First-principles data

Q: What does PBEsol+DMFT give for a neutral Ru-on-Al antisite defect (site 1 of 3) in tetragonal Al₅FeRu₄ (P4/mmm, no. 123) (simulation box of 40 atoms)?
A: The maximum dynamically screened moment of a d shell in the paramagnetic state is 1.426 Bohr magnetons and the max. instantaneous d moment is 2.063 Bohr magnetons.

Task: estimate the PBEsol+DMFT result for a neutral Ni-on-Co antisite defect (site 2 of 2) in tetragonal NiCo₂W (I4̄m2, no. 119) (simulation box of 36 atoms).
Answer: maximum dynamically screened moment of a d shell in the paramagnetic state 0.414 Bohr magnetons and max. instantaneous d moment 1.493 Bohr magnetons

Q: What does PBEsol+DMFT give for hexagonal AlMn₃Nb₂ (P6₃/mmc, no. 194)?
A: The maximum dynamically screened moment of a d shell in the paramagnetic state is 1.223 Bohr magnetons, the max. instantaneous d moment is 2.360 Bohr magnetons and the quasiparticle mass renormalisation is 2.372.

Q: What does PBEsol+DMFT give for HfNb2VN4 (P3m1)?
A: The maximum dynamically screened moment of a d shell in the paramagnetic state is 0.176 Bohr magnetons, the max. instantaneous d moment is 1.729 Bohr magnetons and the quasiparticle mass renormalisation is 1.167.